- Nb2PdSe2S4 in C2/m, at 300 K: r2SCAN+rVV10 lattice thermal conductivity within one 100 nm grain (a) 1.1 W/(m K), lattice thermal conductivity within one 100 nm grain (b) 16 W/(m K), lattice thermal conductivity within one 100 nm grain (c) 5.3 W/(m K)
- Sc₂Te₃O₉ in P6₃/m, hexagonal, at T = 600 K: r2SCAN lattice thermal conductivity within one 100 nm grain (a) 0.72 W/(m K), lattice thermal conductivity within one 100 nm grain (b) 0.72 W/(m K), lattice thermal conductivity within one 100 nm grain (c) 1.7 W/(m K)
- TiCr₃Cu₂S₈ in R3̄m, rhombohedral, at T = 600 K: r2SCAN (remark: metallic, and in good metals electrons carry most of the heat; the lattice part leaves out scattering by electrons, so may be too high) lattice thermal conductivity within one 100 nm grain (a) 2.6 W/(m K), lattice thermal conductivity within one 100 nm grain (b) 2.6 W/(m K), lattice thermal conductivity within one 100 nm grain (c) 2.3 W/(m K)
- NiKAsO₄ in R3̄, rhombohedral, at T = 600 K: r2SCAN+U lattice thermal conductivity within one 100 nm grain (a) 2.3 W/(m K), lattice thermal conductivity within one 100 nm grain (b) 2.3 W/(m K), lattice thermal conductivity within one 100 nm grain (c) 1.1 W/(m K)
- Ga₂NiS₄ in C2, monoclinic, at T = 300 K: r2SCAN lattice thermal conductivity within one 100 nm grain (a) 2.4 W/(m K), lattice thermal conductivity within one 100 nm grain (b) 2.6 W/(m K), lattice thermal conductivity within one 100 nm grain (c) 3.2 W/(m K)
- VLaO₄ in P4/nbm, tetragonal, at T = 300 K: r2SCAN lattice thermal conductivity within one 100 nm grain (a) 4.6 W/(m K), lattice thermal conductivity within one 100 nm grain (b) 4.6 W/(m K), lattice thermal conductivity within one 100 nm grain (c) 4.8 W/(m K)
- MnTlAs₃S₆ in P31c, trigonal, at T = 300 K: r2SCAN lattice thermal conductivity within one 100 nm grain (a) 0.23 W/(m K), lattice thermal conductivity within one 100 nm grain (b) 0.23 W/(m K), lattice thermal conductivity within one 100 nm grain (c) 1.8 W/(m K)
- MgKAs in P4/nmm, tetragonal, at T = 600 K: r2SCAN+rVV10 lattice thermal conductivity within one 100 nm grain (a) 2.4 W/(m K), lattice thermal conductivity within one 100 nm grain (b) 2.4 W/(m K), lattice thermal conductivity within one 100 nm grain (c) 0.87 W/(m K)
- ordered Mg₂Sn₀.₅Ge₀.₅ in R3̄m, rhombohedral, at T = 300 K: r2SCAN lattice thermal conductivity within one 100 nm grain (a) 4.3 W/(m K), lattice thermal conductivity within one 100 nm grain (b) 4.3 W/(m K), lattice thermal conductivity within one 100 nm grain (c) 3.5 W/(m K)
- ZrGeTeSe3 in Cmc21, at 300 K: r2SCAN+rVV10 lattice thermal conductivity within one 100 nm grain (a) 6.4 W/(m K), lattice thermal conductivity within one 100 nm grain (b) 0.53 W/(m K), lattice thermal conductivity within one 100 nm grain (c) 1.8 W/(m K)
- SnGe₂O₄ in P4₂/mbc, tetragonal, at T = 300 K: r2SCAN lattice thermal conductivity within one 100 nm grain (a) 3.7 W/(m K), lattice thermal conductivity within one 100 nm grain (b) 3.7 W/(m K), lattice thermal conductivity within one 100 nm grain (c) 6.7 W/(m K)
- Cu2CdGeSeS3 in Cm, at 300 K: r2SCAN lattice thermal conductivity within one 100 nm grain (a) 2.1 W/(m K), lattice thermal conductivity within one 100 nm grain (b) 2.1 W/(m K), lattice thermal conductivity within one 100 nm grain (c) 1.7 W/(m K)
- Tm₂CuS₂O₁₄Te₂ in P1̄, triclinic, at T = 600 K: r2SCAN lattice thermal conductivity within one 100 nm grain (a) 1.4 W/(m K), lattice thermal conductivity within one 100 nm grain (b) 0.95 W/(m K), lattice thermal conductivity within one 100 nm grain (c) 0.96 W/(m K)
- kyawthuite (BiSbO₄), at T = 600 K: r2SCAN lattice thermal conductivity within one 100 nm grain (a) 3.1 W/(m K), lattice thermal conductivity within one 100 nm grain (b) 2.5 W/(m K), lattice thermal conductivity within one 100 nm grain (c) 3.5 W/(m K)
- Bi₂RuNiZr₂ in I4̄2d, tetragonal, at T = 600 K: r2SCAN lattice thermal conductivity within one 100 nm grain (a) 3.5 W/(m K), lattice thermal conductivity within one 100 nm grain (b) 3.5 W/(m K), lattice thermal conductivity within one 100 nm grain (c) 3.3 W/(m K)
- Zr₃CrS₈ in R3̄m, rhombohedral, at T = 600 K: r2SCAN+rVV10 (remark: metallic, and in good metals electrons carry most of the heat; the lattice part leaves out scattering by electrons, so may be too high) lattice thermal conductivity within one 100 nm grain (a) 2.3 W/(m K), lattice thermal conductivity within one 100 nm grain (b) 2.3 W/(m K), lattice thermal conductivity within one 100 nm grain (c) 0.77 W/(m K)